Computed values

At the PBEsol level, PdBi in P63/mmc, hexagonal shows a unit cell dimension a of 4.2599 Å and a c of 5.6262 Å. In the lab, it shows a = 4.23, c = 5.69 Å (sobolevskite).
At the PBEsol level, a 6-atom Al cluster on W(110) (lowest form found, unreacted with the surface) (remark: the same calculation in r2SCAN+rVV10 missed its lab check) shows a binding energy per atom relative to isolated adatoms (positive = bound) of 0.37 eV, a dissociation energy for loss of one atom as an isolated adatom of 0.47 eV, a formation energy per atom with respect to bulk metal of -0.80 eV, a per-atom atomization energy of the supported cluster, to free atoms and the bare surface of 4.61 eV, a fragmentation energy into adsorbed clusters of 4 and 2 atoms of 0.49 eV and a fragmentation energy into adsorbed clusters of 3 and 3 atoms of 0.64 eV.
According to ωB97M-V/SMD//B3LYP-D4 with 12 explicit outer waters, aqueous [Bi(C2H8NO)(OH)(H2O)5]³⁺ (pentagonal bipyramidal, singlet, ligand bound by 1 alcohol OH, protonated at amine N and coordinated alcohol O; ligand, in any protonation state: ethanolamine) has a combined IAO charge of all outer-sphere H2O molecules of 0.59 e.
According to PBE0-D3(BJ), the gas-phase reaction BH2(SMe) → BH + MeSH has a magnitude of the imaginary frequency at the transition state of 934 cm^-1, a transition-state B-H bond length (bond being broken) of 1.724 Å, a transition-state B-S bond length (bond being broken) of 1.924 Å and a S-H distance of the forming bond at the TS of 1.407 Å.
According to BEEF-vdW on rescaled rev-vdW-DF2 geometries, one Ru atom replacing one Si atom 4.1 Å under the Si-terminated (10-12) face of NbSi2 (remark: the same calculation in rev-vdW-DF2 missed its lab check on pure metals) has an E_sub (Ru replacing Si, solid Ru and Si as references) of 1.83 eV.
At the optB88-vdW//rev-vdW-DF2 level, the ruthenium (10-15) surface with adsorbed NH3 (supercell area of 1.35 nm²) (remark: the program warned about an electronic state) shows a mean adsorption energy (per adsorbate, negative for favorable adsorption) at a surface density of 7.4 nm⁻² of -0.80 eV.
According to optB88-vdW on rev-vdW-DF2 geometries, an ordered monolayer of the thiol C18H38S (R-SH → RS* + ½ H2, R = octadecyl) on bare Ag(111) (4.63 molecules per nm², 1 per cell) (remark: not checked against measurements; without the metal adatoms that real thiolates bind) has a reaction energy per molecule relative to the uncoated surface and gas-phase molecules (negative = favorable) of -2.80 eV.
According to transition-state theory on PBEsol with r2SCAN+rVV10's prefactor, F/Mo(110) (single adatom) (remark: the same calculation in r2SCAN+rVV10 missed its lab check on barriers) has a rate constant k_hop(25 °C) per path, second easiest direction of 2.3e+07 s⁻¹, a rate constant k_hop(100 °C) per path, second easiest direction of 2.7e+08 s⁻¹, a rate constant k_hop(250 °C) per path, second easiest direction of 4.4e+09 s⁻¹ and a rate constant k_hop(400 °C) per path, second easiest direction of 2.1e+10 s⁻¹.
According to PBEsol (partly with r2SCAN force constants) + T-matrix and Boltzmann transport, a Mo dopant on an In site (MoIn) in zinc blende InP (defect charge +1, spin moment 2 μ_B, concentration 1·10²⁰ cm⁻³, neglecting scattering by free electrons and holes) (remark: the same calculation in r2SCAN missed its lab check on dopants that give free carriers; the defect's scattering is probably a little low; leaves out scattering by the defect's spin or reorientation) has a κ_L reduction at 300 K of 46 % and an additional thermal resistivity at 300 K of 17 m K/kW.
At the scalar-relativistic r2SCAN level, a two-atom system of uncharged Zn and Sn in free space (lowest-energy electronic state found) shows a HOMO level at 0.7 Å separation of -6.93 eV, a HOMO level at 0.8 Å separation of -7.44 eV, a HOMO level at 0.9 Å separation of -6.52 eV, a HOMO level at 1 Å separation of -5.66 eV, a HOMO level at 1.1 Å separation of -5.27 eV and a HOMO level at 1.2 Å separation of -5.39 eV.
At the r2SCAN+rVV10 level, Li and P co-doped wurtzite GaN (4.17% and 4.17% of cation sites, respectively) (zero stress, one Ga44Li2P2N48 special quasirandom structure (SQS)) (remark: not checked against measurements) shows an open-circuit longitudinal sound velocity along the c axis of 8.12 km/s.
At the LAK on r2SCAN geometries level, an O atom (bonded to 2 In and 2 Zn at 2.04 to 2.18 Å) in amorphous In-Ga-Zn-O (In:Ga:Zn = 1:1:4) (sample 1, generated by quenching, no defect introduced) (remark: such values missed their lab check; a learned potential made the glass; the sign means little, as η is near 1) shows a ¹⁷O quadrupole coupling constant (C_Q) of -2.53 MHz.
At the DD-RSH-CAM level, interstitial B (B_i) in zeta-Nb2O5 (remark: a lower state may be missing; this method missed its lab check on levels) shows a ZPL position for hole capture by a center of charge +2 of 3.88 eV, a d_FC (hole capture, initial charge state +2) of 0.92 eV, a ⟨ħω⟩ (h⁺ capture, initial q = +2) of 96 meV, a S (Huang–Rhys, lower bound) for h⁺ capture at q = +2 of 9.7, a classical nonradiative hole-trapping barrier (defect charge +2 before capture) of 2.36 eV and a peak photon energy emitted if hole capture by the +2 charge state is radiative of 2.95 eV.
According to HSE06, V3GeC in Cmcm, orthorhombic (crystal structure from r2SCAN, cell edges a, c, b in order of increasing length) has a ballistic conductance per unit area across the (001) plane of 0.599 ×10¹⁵ S/m², a ballistic conductance per unit area across the (100) plane of 0.351 ×10¹⁵ S/m², a ballistic conductance per unit area across the (010) plane of 0.384 ×10¹⁵ S/m², a ballistic conductance per unit area across the (110) plane of 0.353 ×10¹⁵ S/m², a ballistic conductance per unit area across the (101) plane of 0.425 ×10¹⁵ S/m² and a ballistic conductance per unit area across the (011) plane of 0.571 ×10¹⁵ S/m².
At the r2SCAN+rVV10 level, the reaction Cl* + H* → HCl(g) (recombinative desorption) at neighbouring atoms of two dimers in one row (Ge-Cl and Ge-H) on otherwise clean Si(001)-2×1, with its top two layers of Ge (2.36 nm² supercell) shows a change in activation barrier due to zero-point energy of -0.06 eV.
According to ωB97M-V/SMD//B3LYP-D4, the reaction Ge(SiH3)2F-H + F⁻ (Ge-H cleavage, aqueous, SiGe cluster model) (associative pathway, 3 additional explicit waters, etchant concentration 1 mol/L) (remark: this method missed its lab check; the change with temperature is unreliable; ωB97M-V's barriers for Ge and SiGe are far above those from measured etch rates) has a maximum Gibbs energy rise from the reactants or any minimum to a later transition state at 80 °C of 164.7 kJ/mol and a lg(k/s⁻¹) per bond from Eyring theory at 80 °C and c(etchant) = 1 mol/L of -11.5.
According to LAK on r2SCAN geometries, an O atom (bonded to 4 In; 3.88 Å from the defect) at interstitial H (charge +1; as a hydroxyl; nearest metals In at 2.5 Å, In at 2.6 Å, In at 2.7 Å, In at 2.7 Å and In at 2.7 Å) in amorphous In2O3 (remark: such values missed their lab check; a learned potential made the glass) has a ¹⁷O quadrupole coupling constant (C_Q) of 1.75 MHz.
At the LAK on r2SCAN geometries level, an O atom (bonded to 2 In and 1 Ga at 1.84 to 2.11 Å) in amorphous InGaZnO4 (defect-free, quenched sample 4) (remark: such values missed their lab check; a learned potential made the glass) shows a ¹⁷O quadrupole coupling constant (C_Q) of 5.03 MHz.
At the r2SCAN+rVV10 with its own Born charges and ε∞ level, a rutile TiO2 supercell (8 formula units) containing 1 oxygen vacancy and 2 La substituting for Ti (minimum-energy configuration among those tried, relaxed to σ = 0, SG P1, ideal rutile axes a ≤ b, one domain, 0 K, constant strain) (remark: this method missed its lab check; the rutile cell is probably only metastable; the rutile cell is partly reconstructed; undoped rutile TiO2 comes out much too soft) shows a static κ along the a axis of 21.8, a static ε_r along b of 22.4 and a total (ionic + electronic) dielectric constant in the c direction of 24.3.
According to r2SCAN-D4//ωB97X-D3(BJ), the gas-phase abstraction Ru(cymene)(chd) + H → Ru(cyclo[C(CH(CH2)(CH3))CHCHC(CH3)CHCH])(chd) + H2 (chd: 1,3-cyclohexadiene, cymene: p-cymene) (remark: the same calculation in ωB97M-V missed its lab check on activation energies) has a ΔH‡(298 K) relative to separated reactants on the doublet surface of 9.7 kJ/mol.
According to r2SCAN+rVV10, a freestanding (110)-oriented tetragonal HfO2 (P42/nmc) thin film with a thickness of 4 cation layers (H2O adsorbed on both surfaces at 2 per 26 Å² each, indexed to lattice parameters 3.6, 3.6 and 5.2 Å) (remark: not checked against measurements) has a surface stress component parallel to the 5.04 Å lattice vector (positive = tensile) of -0.93 N/m, a surface stress σ_s perpendicular to the 5.04 Å cell vector (negative if compressive) of 0.07 N/m and a magnitude of the surface stress f_xy (x along the 5.04 Å cell edge) of 0.01 N/m.
According to rev-vdW-DF2, SiH3OC(CH3)(CHC(CH3)(O)) adsorbed on Si-terminated MnP-type RhSi(011) (axes b < a < c) (remark: this method missed its lab check; a lower, chelated state may have been missed) has a chemisorption or physisorption energy (negative if bound) of -1.90 eV and an E_form using CH4, H2O, SiH4 and H2 gases as references of 3.25 eV.
According to DD-r2SCAN, W on Hf's site in HfZrO4 in Pc (net spin 2 μB at charge 0 and 3 μB at charge -1) (remark: from an extrapolated curve; such values missed their lab check) has a Franck–Condon shift d_FC in charge state -1, from the geometry of charge state 0 of 1.35 eV and a Huang–Rhys factor in charge state -1, starting from the geometry of charge state 0 of 52.
At the HSE06 level, a B–C defect pair (B_Si–C_i) in c-Si (ground-state configuration in each charge state) shows a relaxation volume at charge -1, Fermi level at the top of the valence band of -3.9 Å^3, a relaxation volume in charge state -1 with the Fermi level at the conduction band minimum of -1.0 Å^3, a min. slope of formation energy vs. (001) biaxial tensile strain across orientational variants of the defect, q = -1, E_F = VBM of -61 meV/%, a maximum dE_f/dε over defect orientations for biaxial tensile strain in the (001) plane, q = -1, E_F at the VBM of 212 meV/%, a lowest slope of formation energy vs. tensile strain among defect orientations, uniaxial stress along [110], charge -1, Fermi level at the valence band maximum of -29 meV/% and an upper limit over orientations of the formation energy vs. tensile strain slope, uniaxial stress along [110], charge -1, Fermi energy at the valence band edge of 123 meV/%.